DFT results

1. ScHfAlSi₂ (#44): DFT-r2SCAN density 6.01 g/cm3, energy above the convex hull of competing phases -11 meV atom⁻¹, cohesive energy (E_coh) 5.39 eV/atom, DOS at the Fermi level 0.25 per eV per atom
2. ilmenite zinc metastannate: optB86b-vdW density 6.65 g/cm3, energy above the convex hull of competing phases 43 meV atom⁻¹
3. IrSn₃S (#129): r2SCAN+rVV10 density 8.63 g/cm3, energy above the convex hull of competing phases 125 meV atom⁻¹, cohesive energy (E_coh) 4.44 eV/atom, DOS at the Fermi level 0.28 per eV per atom
4. strontium disilicide (#62): r2SCAN+rVV10 density 3.12 g/cm3, energy above the convex hull of competing phases 43 meV atom⁻¹, cohesive energy (E_coh) 4.26 eV/atom [experiment: SrSi2 (phase not stated): density 3.35 g/cm³ (cubic)]
5. Ba₈ScCr₇F₄₀ (#1): r2SCAN+U density 4.77 g/cm3, energy above the convex hull of competing phases 5 meV atom⁻¹
6. ThCo₂B₂ (#139): DFT-r2SCAN density 9.80 g/cm3, energy above the convex hull of competing phases -57 meV atom⁻¹, cohesive energy (E_coh) 6.03 eV/atom, DOS at the Fermi level 0.33 per eV per atom
7. Ag16Mg7CdO32 (I-4): DFT-r2SCAN density 6.47 g/cm3, energy above the convex hull of competing phases 80 meV atom⁻¹, cohesive energy (E_coh) 3.47 eV/atom
8. calcium cyanamide (#166): r2SCAN+rVV10 density 2.32 g/cm3, energy above the convex hull of competing phases -451 meV atom⁻¹, cohesive energy (E_coh) 5.94 eV/atom [experiment: density 2.29 g/cm³ (given as specific gravity)]
9. Cs₂Li₂TiO₄ (#2): DFT-r2SCAN density 4.24 g/cm3, energy above the convex hull of competing phases -14 meV atom⁻¹, cohesive energy (E_coh) 4.71 eV/atom
10. Ni₂Te₄I (#166): r2SCAN+rVV10 density 7.32 g/cm3, energy above the convex hull of competing phases 4 meV atom⁻¹, cohesive energy (E_coh) 3.27 eV/atom, DOS at the Fermi level 0.26 per eV per atom
11. Cd3Zn12RuSe16 (I-42m): DFT-r2SCAN density 5.42 g/cm3, energy above the convex hull of competing phases 87 meV atom⁻¹, cohesive energy (E_coh) 2.83 eV/atom
12. Ga₂AlAsTe₃ (#9): r2SCAN+rVV10 density 5.19 g/cm3, energy above the convex hull of competing phases 15 meV atom⁻¹, cohesive energy (E_coh) 3.35 eV/atom
13. In₂Ti₂O₇ (#62): DFT-r2SCAN density 5.90 g/cm3, energy above the convex hull of competing phases 71 meV atom⁻¹, cohesive energy (E_coh) 5.68 eV/atom
14. nickel (#225): r2SCAN+rVV10 density 9.38 g/cm3, energy above the convex hull of competing phases -1 meV atom⁻¹, cohesive energy (E_coh) 4.89 eV/atom, DOS at the Fermi level 1.15 per eV per atom [experiment: density 8.9 g/cm³ (fibre), cohesive energy 101 kcal/mol (fcc)]
15. Sc₃S₂ (#166): DFT-PBEsol density 3.50 g/cm3, energy above the convex hull of competing phases 27 meV atom⁻¹, DOS at the Fermi level 1.06 per eV per atom
16. Nb₃SbTe₃ (#11): r2SCAN+rVV10 density 7.20 g/cm3, energy above the convex hull of competing phases 78 meV atom⁻¹, cohesive energy (E_coh) 4.81 eV/atom, DOS at the Fermi level 0.39 per eV per atom